Calculated properties

| Compound | Space group | Case | Theory | Result |
|---|---|---|---|---|
| cubic PtAl | Pm3̄m, #221 | on the lattice of CoAl | PBEsol | mean distance to the nearest neighbour 2.451 Å; mean distance from the Pt site to its 8 nearest neighbours 2.451 Å |
| hexagonal Cu₃Pb | P6̄m2, #187 | on the lattice of Cu3Ge | PBEsol | mean distance to the nearest neighbour 2.455 Å; mean distance from the Pb site to its 12 nearest neighbours 2.723 Å |
| AlNO4 | P3121 | +3% shear strain between [0001] and [1-100] | r2SCAN | mean distance to the nearest neighbour 1.437 Å; shortest distance from O to its first shell of neighbours 1.365 Å; longest distance from O to its first shell of neighbours 1.376 Å |
| hexagonal SrAuAs | P6₃/mmc, #194 | +3% biaxial strain in the (10-10) plane, other dimensions held | PBE | mean distance to the nearest neighbour 2.896 Å; shortest distance from Sr to its first shell of neighbours 3.410 Å; longest distance from Sr to its first shell of neighbours 3.478 Å |